First-principles data

LAK on r²SCAN geometries gives an In atom (with a share of the trapped electrons; neighbours O at 2.21, 2.25, 2.28, 2.28 and 2.35 Å; nearest metal Ga at 2.81 Å; 1.78 Å from the defect) at an O vacancy (charge 0; the missing O was bonded to 2 In and 1 Ga; nearest metals Ga at 1.6 Å, In at 1.8 Å, In at 2.4 Å, Ga at 3.3 Å and Zn at 3.4 Å) in amorphous InGaZnO4 (cooled at 3 K/ps) (remark: such values missed their lab check, which had only other elements; a learned potential made the glass; the sign means little, as η is near 1) a ¹¹⁵In C_Q of -152 MHz and a quadrupole asymmetry parameter η of 0.95.